Simulation summary

SbFeO3 (R3c); LDA (remark: not the ground state); density of states N(E) averaged over approximately E<sub>F</sub> ± 0.2 eV 0.749 states/eV per atom; spin polarization P close to the Fermi level -46.87 %; largest local magnetic moment (spin contribution) 3.557 μB
Cd3ZnSe4 (R-3m); PET-OMat-S (machine-learned potential); volume per atom 22.6 Å³/atom
Sc<sub>3</sub>In<sub>2</sub>AlN<sub>6</sub> (P3m1); PET-MAD-S 1.6 (machine-learned potential); lowest zone-center optical phonon frequency (negative if imaginary) 57.81 cm⁻¹
cristobalite-type BPO<sub>4</sub> (I-4), ε_[100] = +0.5%, uniaxial; r2SCAN+D4; calculated lowest direct band-gap energy E<sub>dir</sub> 8.543 eV
Cu<sub>2</sub>ZnSnO<sub>4</sub> (P-3m1); LDA (remark: doubtful); density of states N(E) averaged over approximately E<sub>F</sub> ± 0.2 eV 0.473 states/eV per atom
MoSe2, sheet, -1.5% biaxial strain in its plane; PBEsol (remark: without LO-TO splitting); highest optical phonon frequency at Γ 359 cm⁻¹
GaAlAsSb (P3m1); PBE; lowest zone-center optical phonon frequency (negative if imaginary) 50.99 cm⁻¹
Ti3Mo2Cu5 (P3m1); EAM (force field); lowest zone-center optical phonon frequency (negative if imaginary) 30.69 cm⁻¹
AlMn (Pm-3m); PBEsol; density of states at the Fermi energy 1.075 states/eV per atom; average Fermi velocity 2.651 10⁵ m/s; spin polarization P close to the Fermi level -85.19 %; largest local magnetic moment (spin contribution) 1.849 μB; vs experimental value: AlMn (τ, P4/mmm): ordered moment 1.94 μB (for Mn)
WMoO<sub>6</sub> (P4cc), -0.5% equibiaxial strain in (001); PBEsol; E<sub>strain</sub> 0.596 meV per atom; half-trace of the in-plane stress tensor (compression negative) -0.787 GPa
HfTiS6, sheet, -1% biaxial strain in its plane; PBEsol; avg. NN distance r<sub>NN</sub> 2.294 angstrom; out-of-plane distance between the outermost atoms 5.786 angstrom; minimum first-shell distance around Ti 2.475 angstrom; maximum distance from Ti to its first-shell neighbors 2.607 angstrom
MoRhNi2 (P3m1); vdW-DF-cx; density of states N(E) averaged over approximately E<sub>F</sub> ± 0.2 eV 1.288 states/eV per atom; average Fermi velocity 2.640 10⁵ m/s